Computed values

DFT-HSE06 run on FeRu3Pt4 (I4/mmm) (remark: not the ground state) finished: magnetization M = 1.06 Bohr magnetons per atom